Simulation summary

## the gas-phase silylation Hf(CH3O)4 + Si2H6 → Hf(CH3O)3(SiH3) + SiH3OCH3
ωB97M-V//ωB97X-D3(BJ) results
remark: not checked against measurements
heat of reaction ΔH at 298 K: 65.7 kJ mol⁻¹
ΔGr at 1 bar and 100 °C: 56.4 kJ mol⁻¹
ΔGr at 1 bar and 200 °C: 53.4 kJ mol⁻¹
ΔGr at 1 bar and 300 °C: 50.3 kJ mol⁻¹
ΔGr at 1 bar and 400 °C: 47.2 kJ mol⁻¹

## the aqueous cleavage of the Si-C bond of Si(OH)3-CH3 (a cluster model of a low-k organosilicate) by OH⁻ with N(CH3)4⁺, 3 further explicit waters, etchant at 1 mol/L, its parts already together, associative path
PBE0-D3(BJ)/SMD//B3LYP-D4 results
remark: this method missed its lab check; the change with temperature is unreliable; B3LYP-D4 and ωB97M-V disagree, so the saddle may be misplaced
log10 of the reaction rate per bond in 1/s from the Eyring equation at 80 °C with the preassociated etchant complex at 1 M: -6.6

## Ge–O bond cleavage in Ge(OH)3-OSiH3 (a cluster model of SiGe oxide) by HCl in aqueous solution, 3 additional explicit water molecules, 1 M preassociated etchant, associative pathway
B3LYP-D4/C-PCM results
remark: this method missed its lab check
ΔG at 25 °C from the lower to the upper of the two points defining the ωB97M-V barrier: 29.6 kJ mol⁻¹

## diamond cubic elemental silicon, substitutional indium (In_Si), charge 0, spin 1/2, about Cs symmetry, nucleus: In with 4 Si at 2.52 to 2.60 Å, part of the defect, 2.6 Å from the atom with the most spin
PBEsol on HSE06 geometries results
remark: the cell is far too small for this state
∫(ρ↑ − ρ↓) dV over the atom's Voronoi cell: 0.044 electrons